Computed values

## α-gallium mononitride, nearest-neighbor H<sub>i</sub>–Li<sub>Ga</sub> pair, charge 0, spin 1/2, about Cs symmetry, nucleus: Ga with 4 N at 1.92 to 1.94 Å, 1.94 Å from the atom with the most spin, mean of 2 alike
r²SCAN on HSE06 geometries results
remark: the isotropic part lacks core polarization; in a test radical the isotropic part was over 25% off the all-electron value
⁶⁹Ga isotropic hyperfine coupling: -99.1 MHz
anisotropic part (A∥ − a<sub>iso</sub>)/2 of the ⁶⁹Ga hyperfine interaction: 1.85 MHz

## β-gallia (C2/m), nearest-neighbor Mg<sub>Ga</sub>–C<sub>O</sub> pair, charge 0, spin 1/2, on the O site with 3 Ga at a mean 1.91 Å and the Ga site with 6 O at a mean 2.00 Å, about C1 symmetry, nucleus: Ga with 6 O at 1.89 to 2.09 Å, 4.47 Å from the atom with the most spin
DFT-HSE06 results
remark: the isotropic part lacks core polarization
⁶⁹Ga isotropic hyperfine coupling: 18.1 MHz
anisotropic part (A∥ − a<sub>iso</sub>)/2 of the ⁶⁹Ga hyperfine interaction: 1.18 MHz